[transition-state theory on ωB97M-V//r2SCAN+rVV10] amorphous SiO2 surface bearing 4.1 OH groups per nm², bis(diethylamino)silane adsorbed, 1.45 nm² cell (remark: not checked against measurements; one patch of a glass that a learned potential made; the reference surface relaxed to a lower form; the slab has a lower form): activation energy for molecular desorption from the Arrhenius equation at 250 °C = 1.07 eV, log10(k_des/s⁻¹) for molecular desorption at 150 °C = 6.8, log10(k_des/s⁻¹) for molecular desorption at 250 °C = 9.3, log10(k_des/s⁻¹) for molecular desorption at 350 °C = 10.9, log10(k_des/s⁻¹) for molecular desorption at 450 °C = 12.1